First-principles data

crystal & case & method & remark & result \\
\hline
unsupported (011) nanosheet comprising 8 cationic layers of orthorhombic Pca21-ZrO2 & polar c axis, in-plane lattice parameters relaxed, as-cut surface areas, clean surfaces, faces labeled by the as-cut polarization & r²SCAN+rVV10 & not checked against measurements & polymorph energy of the bulk from which the slab was cut, measured from the monoclinic (P21/c) bulk 34.8 meV per cation \\
reaction Ru(acac)* → Ru* + acac* on Al-terminated RuAl(100) & acac: acetylacetonate & RPBE//rev-vdW-DF2 & this method puts whole depositions too far uphill & reaction energy at infinite separation of the adsorbed species 0.25 eV \\
scission of surface-bound Al(CH3)3Cl into surface-bound Al(CH3)2Cl and CH3 on Cu(111) & - & harmonic transition-state theory on optB88-vdW//rev-vdW-DF2 & the same calculation in rev-vdW-DF2 missed its lab check on barriers & log₁₀ of the forward rate constant k_f (s⁻¹) at 200 °C 8.5; log₁₀ of the forward rate constant k_f (s⁻¹) at 300 °C 9.1; log₁₀ of the forward rate constant k_f (s⁻¹) at 400 °C 9.6; base-10 logarithm of the per-site reverse rate constant in s⁻¹ at 300 °C and unit coverages 8.0 \\
(100)-oriented t-Hf0.5Zr0.5O2 (P42/nmc) between two tungsten (110) electrodes shorted together & 8 cation planes thick, ordered alloy, clamped to the polar phase's lattice, pseudocubic indices, fourfold axis in the plane along the polar phase's long axis, bcc W strained to fit the film, abrupt single-domain model & LDA on r²SCAN+rVV10 geometries & not checked against measurements & E(capacitor) − E(same capacitor, polar film) 52 meV per formula unit; part of the energy relative to the polar capacitor that comes from the two interfaces and the field -0.05 J/m² \\